First-principles data

Sc4In3Al (P4/mmm); r²SCAN, from the optical spectrum; plasma frequency of the conduction electrons 3.62 eV